First-principles data

- BiAu3Sr4 [#139]: HSE density of states N(E) averaged over approximately EF ± 0.4 eV 0.446 states/eV per atom
- ZrCuSiP [P4/nmm]: DFT-LDA theoretical bandgap energy 0.00 eV
- W4TaS8Se2 [#1], P-for-Se substitution (site 2 of 2), 1 in 4: optPBE-vdW (remark: doubtful: the average over energy may be far from the value at the Fermi level itself, and can even change the other way) density of states N(E) averaged over approximately EF ± 0.4 eV 0.305 states/eV per atom
- In2Pd5Sc [#139], neutral In-on-Sc antisite defect, 32-atom cell: rMS-RPBEl density of states N(E) averaged over approximately EF ± 0.4 eV 0.334 states/eV per atom
- Ag3SbSe3 [#148], neutral He at an interstitial site, 28-atom cell: GGA-PBEsol greatest distance moved by any host atom 0.093 angstrom
- CdCo2F6 [P-31m], (10-10) surface, 9.0 Å film: LDA+U largest atomic spin magnetic moment 2.752 Bohr magnetons
- Zn3Cd4MgS8 [#156], Sb-for-S substitution (site 5 of 8), 1 in 24: r²SCAN largest atomic spin magnetic moment 0.257 Bohr magnetons
- Ti2CF2, neutral missing F atom in a sheet, 45-atom cell, from the pure elements: HSE (remark: doubtful: it includes the strain energy of another functional's geometry) E_f 5.51 eV
- TaPd6Cu5, (010) film, about 12 Å thick ({110} on the underlying tetragonal axes), with Ni for the outermost Cu: HISS density of states N(E) averaged over approximately EF ± 0.2 eV 0.220 states/eV per atom, near-EF spin polarization -1.33 %, largest atomic spin magnetic moment 1.010 Bohr magnetons
- WMo2Ru3 [P-6m2], (11-20) surface, 4.1 Å film: GGA-PBEsol density of states N(E) averaged over approximately EF ± 0.2 eV 1.313 states/eV per atom
- Mg2Zn5O7 [Cm], neutral O vacancy (site 4 of 7), 28-atom cell: HSE theoretical max. energy gap near EF 2.787 eV, theoretical highest occupied to lowest unoccupied eigenvalue gap 2.787 eV
- AlAgO2, (100) slab, about 11 Å thick, with Na for the outermost Ag: HSE theoretical direct gap Eg,dir 2.228 eV